copper (111) (clean starting surface, added iodine coverage 4.6 nm⁻²), recoil ejection of CuI from the surface, kick along the outward normal to the group CuI as a whole with ligands that it shared with its neighbours, which has 9 Cu-Cu and 2 I-Cu bonds to the surface and whose Cu lies 2.22 Å below the highest atom, 0.66 nm² cell at 0 K | r²SCAN molecular dynamics (remark: not checked against measurements) | outward E_kin of CuI after escape (estimate for 6.109 eV recoil): 0.15 eV | outward E_kin of CuI after escape (estimate for 6.347 eV recoil): 0.61 eV | outward E_kin of CuI after escape (estimate for 6.898 eV recoil): 1.48 eV